First-principles data

1. Se8IBr (space group P1): optB86b-vdW ρ 5.09 g cm⁻³, formation energy ΔE_cp relative to the most competing phases 18 meV per atom
2. Mn(NH₃)O (space group P2₁/m): r2SCAN+rVV10 ρ 2.74 g cm⁻³, E_coh per atom 3.83 eV/atom
3. CsMnCrS₂ (space group Cccm): r2SCAN ρ 4.26 g cm⁻³, formation energy ΔE_cp relative to the most competing phases 25 meV per atom, E_coh per atom 3.77 eV/atom
4. SbAsTeS (space group P2₁/m): vdW-DF-cx ρ 5.72 g cm⁻³, formation energy ΔE_cp relative to the most competing phases 58 meV per atom, N(E_F) 0.11 per eV per atom